Computed values

formula, system, functional, remark, In 3d XPS binding energy shift vs. the mean over In atoms in the defect-free film [eV]
amorphous 10:1:1 indium-gallium-zinc oxide, "In atom (neighbours O at 2.06, 2.08, 2.09, 2.09 and 2.38 Å; nearest metal In at 3.11 Å; 2.36 Å from the defect) at an O vacancy (charge +2; the missing O was bonded to 4 In; nearest metals In at 2.1 Å, In at 2.4 Å, In at 2.6 Å, In at 2.6 Å and Zn at 3.4 Å)", r²SCAN ΔSCF, "not checked against measurements; a learned potential made the glass; without the cell's charged background, about 0.2 eV higher per unit of positive charge", 0.29
amorphous In-Ga oxide (In:Ga = 1:5), "In atom (with a share of the trapped electrons; neighbours O at 2.10, 2.10, 2.37 and 2.57 Å; nearest metal In at 2.84 Å; 3.3 Å from the defect) at interstitial H (charge -1; as a hydroxyl; nearest metals Ga at 2.6 Å, Ga at 2.6 Å, In at 2.8 Å, Ga at 3.1 Å and Ga at 3.1 Å)", r²SCAN ΔSCF, "not checked against measurements; a learned potential made the glass; metals trap two of the electrons, and in HSE06 such forms are almost never as stable as charge +1; without the cell's charged background, about 0.2 eV higher per unit of positive charge", -0.57